## perovskite BaZrO3 with 2 Nd for Ba and 1 Ba vacancy in 8 formula units, lowest arrangement found, stress-free, space group Pmm2, pseudocubic axes a ≤ b ≤ c, single domain at 0 K and fixed strain
r2SCAN+rVV10 with PBEsol's Born charges and ε∞ results
remark: not checked against measurements; the cell is polar, so this may be a frozen ferroelectric's response
ΔD/(ε_0 ΔE) along c between E = ±1 MV/cm: 41.5
electric-field-induced polarisation in the c direction at 1 MV/cm: 3.59 μC/cm²
stored energy density U under an electric field of 1 MV/cm along c: 1.81 J/cm³

## perovskite-phase BaZrO3 with Ta occupying 1 of the Zr sites and N occupying 1 of the O sites in 8 formula units, minimum-energy configuration among those sampled, fully optimized, P4 symmetry, a ≤ b ≤ c in pseudocubic notation, monodomain, clamped-cell response at 0 K
r2SCAN+rVV10 with PBEsol's Born charges and ε∞ results
remark: not checked against measurements; its symmetry isn't settled
effective dielectric constant along the b axis over a ±1 MV/cm field range: 54.1
induced polarization ΔP along b at E = 1 MV/cm: 4.70 μC/cm²
stored energy density U under an electric field of 1 MV/cm along b: 2.34 J/cm³

## perovskite-phase BaTiO3 with Nd occupying 3 of the Ba sites and Al occupying 3 of the Ti sites in 8 formula units, single stress-free SQS, space group P1, pseudocubic axes a ≤ b ≤ c, single-domain response at 0 K and constant strain
r2SCAN+rVV10 with PBEsol's Born charges and ε∞ results
remark: this method missed its lab check; the cell is polar, so this may be a frozen ferroelectric's response
effective dielectric constant along the b axis over a ±1 MV/cm field range: 164
change in b-axis polarization from 0 to 1 MV/cm, for the stiffer sign of the field: 13.66 μC/cm²
stored energy density at 1 MV/cm along the b axis for the stiffer field polarity: 3.88 J/cm³
induced polarization along b at 1 MV/cm for the field polarity with the larger response: 15.12 μC/cm²
energy storage density at 1 MV/cm along b, in the softer direction: 5.41 J/cm³

## cell of 16 MgO formula units in the NaCl structure with 1 Zn substituting for Mg, stress-free, space group Im-3m, pseudocubic axes a ≤ b ≤ c, single domain at 0 K and fixed strain
PBEsol results
remark: not checked against measurements; r2SCAN+rVV10 misses the rise in permittivity seen in real (Be,Mg)O films
ΔD/(ε_0 ΔE) along c between E = ±1 MV/cm: 10.7
electric-field-induced polarisation in the c direction at 1 MV/cm: 0.86 μC/cm²
stored energy density U under an electric field of 1 MV/cm along c: 0.43 J/cm³